Calculated properties

With PBEsol, we obtain for VNbBr$_{6}$ (space group I4/mmm) a density of states within about 0.4 eV of the Fermi level of 0.720 states/eV per atom and a highest zone-centre vibration of the computed cell of 225.9 cm⁻¹.

With AM05, we obtain for BiZr$_{2}$AsSe$_{2}$ (space group Cm) a density of states within about 0.4 eV of the Fermi level of 0.224 states/eV per atom.

With r²SCAN, we obtain for RuFeSi$_{2}$ (space group P4/mmm) (remark: doubtful: the average over energy may be far from the value at the Fermi level itself, and can even change the other way) a density of states within about 0.4 eV of the Fermi level of 0.227 states/eV per atom.

Calculations on Mn10PbSi (space group C2/m) with BLYP yield a density of states within about 0.4 eV of the Fermi level of 1.204 states/eV per atom, a spin polarisation near the Fermi level of -19.20 % and a largest spin moment on one atom of 3.430 μB.